Computed values

HfO2 (P42/nmc), interstitial C atom by r²SCAN with HSE06 band edges (remark: a lower state may be missing; the host's gap may be too narrow) → (2+/2-) transition level above the valence band 3.63 eV, (2+/2-) transition level below the conduction band 2.73 eV
WC (P-6m2), Be migration by the vacancy mechanism, on C's site, paired with a vacancy of C, rich limits set by the pure elements or spontaneous vacancies, ignoring other compounds by optB86b-vdW on r²SCAN geometries (remark: the same calculation in r2SCAN missed its lab check; diffusion in real samples may be far faster) → diffusion activation energy at the equilibrium vacancy concentration under W-rich conditions 4.82 eV, diffusion activation energy at the equilibrium vacancy concentration under C-rich conditions 5.31 eV